At the r2SCAN meta-GGA level, orthorhombic ZnSb<sub>2</sub> (Pna2<sub>1</sub>) shows a magnetic moment of 0.00 Bohr magnetons per atom.

According to r2SCAN meta-GGA, TiNiGe half-Heusler has a magnetic moment of 0.00 Bohr magnetons per atom.

According to HSE06 hybrid DFT, orthorhombic ordered Ge<sub>0.75</sub>Si<sub>0.25</sub> (Pmc2<sub>1</sub>) has a magnetic moment of 0.00 Bohr magnetons per atom.

At the r2SCAN meta-GGA level, tetragonal GdYH<sub>2</sub>O<sub>2</sub> (P4/nmm) shows a magnetic moment of 0.00 Bohr magnetons per atom.

According to r2SCAN+rVV10, monoclinic TiNbS<sub>4</sub> (P2/m) has a magnetic moment of 0.00 Bohr magnetons per atom.

According to r2SCAN meta-GGA, monoclinic Ni<sub>3</sub>Pd<sub>4</sub> (C2/m) has a magnetic moment of 0.56 Bohr magnetons per atom.

At the r2SCAN meta-GGA level, MgSc5Ti13N20 (P1) shows a magnetic moment of 0.00 Bohr magnetons per atom.

At the r2SCAN meta-GGA level, hexagonal CrMnSi<sub>4</sub> (P6<sub>2</sub>22) (remark: the magnetic order is undecided) shows a magnetic moment of 0.17 Bohr magnetons per atom.

According to r2SCAN meta-GGA, monoclinic BSb<sub>3</sub>N (P2) has a magnetic moment of 0.00 Bohr magnetons per atom.

At the r2SCAN meta-GGA level, TlBa2PbO6 (C2/m) shows a magnetic moment of 0.00 Bohr magnetons per atom.

At the r2SCAN meta-GGA level, monoclinic lithium gallate (Cm) shows a magnetic moment of 0.00 Bohr magnetons per atom.

At the r2SCAN meta-GGA level, MgGaAsS (R3m) shows a magnetic moment of 0.00 Bohr magnetons per atom.

At the r2SCAN+rVV10 level, orthorhombic AgInTeSe (Pna2<sub>1</sub>) shows a magnetic moment of 0.00 Bohr magnetons per atom.

According to r2SCAN meta-GGA, monoclinic Dy<sub>6</sub>UO<sub>12</sub> (P2<sub>1</sub>/c) (remark: 4f moments left out) has a magnetic moment of 0.00 Bohr magnetons per atom.

At the r2SCAN meta-GGA level, monoclinic ordered ZnZr<sub>0.5</sub>Ti<sub>0.5</sub>N<sub>2</sub> (Pc) shows a magnetic moment of 0.00 Bohr magnetons per atom.

At the r2SCAN+rVV10 level, LiPrTe (I4/mmm) (remark: 4f moments left out) shows a magnetic moment of 0.00 Bohr magnetons per atom.